We ran a mean-field microkinetic model on RPBE//rev-vdW-DF2 (worse than guessing on published processes) on thermal ALD of NiSi on Ni/Si-terminated NiSi(111) from Ni(CH2CHCH2)Cp, then Si2Cl6, then H2 (doses: 10 Pa for 2 s then 100 Pa for 10 s then 100 Pa for 10 s, with 5 s purges) (remark: this model missed its lab check; the model has no sink for the precursor's carbon, so any that stays limits growth; self-limited growth, off the film's composition, with solid C favoured; not yet steady) and found that its net Ni growth per cycle at 300 °C is 0.28 atoms/nm² and its net Si growth per cycle at 300 °C is 0.00 atoms/nm².
We ran a mean-field microkinetic model on rev-vdW-DF2 (worse than guessing on published processes) on thermal ALD of NiSi2 on Si-terminated NiSi2(111) from Ni(Me-amd)2, then SiCl4, then H2 (doses: 10 Pa for 2 s then 100 Pa for 10 s then 100 Pa for 10 s, with 5 s purges, Me-amd: N,N'-dimethylacetamidinate) (remark: this model missed its lab check; growth from the precursor alone may be false; the precursor already loosens a ligand as it lands; the model has no sink for the precursor's carbon, so any that stays limits growth; saturation is unsure, as dense layers rebuild the surface; self-limited growth, off the film's composition, with solid C favoured; not yet steady) and found that its net Ni growth per cycle at 300 °C is 0.53 atoms/nm² and its net Si growth per cycle at 300 °C is 0.031 atoms/nm².